Calculated properties

* Sc<sub>4</sub>GeTe<sub>7</sub> [P-3m1]: LDA calculated band gap 0.43 eV
* La2MnFeO6 [P4/mmm], at 5 GPa: HSE06 calculated band gap 0.00 eV
* Al<sub>3</sub>PtRu<sub>4</sub>Ti<sub>2</sub> [R3m], +3% uniaxial strain along [0001]: PBE volume 14.3 Å³ per atom
* TiCdO<sub>2</sub>Cl<sub>2</sub> [Pmm2]: MACE-MPA-0+D3(BJ) (machine-learned potential) lowest optical phonon at the zone centre (negative if imaginary) -112.6 cm⁻¹